DFT results

Crystal; Case; Method; d(C–H) at the transition state for the bond being cleaved [Å]; Length of the forming H-O bond in the transition state [Å]; Magnitude of the imaginary frequency at the transition state in the rigid-slab approximation [1/cm]; net Bader charge of the adsorbate at the transition state [e]; ZPE correction to E_a,fwd [eV]
the reaction Me-amd* + O* → CH3NC(CH3)NCH2* + OH* on Ru(10-11); Me-amd: N,N'-dimethylacetamidinate; rev-vdW-DF2; 1.46; 1.24; 1503; -1.36; -0.19